Simulation summary

Hf3N2S2Sc in P3m1 | PBEsol | softest optical mode frequency at q = 0 (negative if unstable) 84.15 cm^-1 | ρph(300 K) in the ab plane 22.95 μΩ·cm | phonon contribution to the c-axis resistivity at 300 K 50.84 μΩ·cm | electron-phonon coupling constant λ 0.479 | electron mean free path at 300 K 5.701 nm
Cl6CsInKSc in R3 | r2SCAN+rVV10 | E_form -2.16 eV atom⁻¹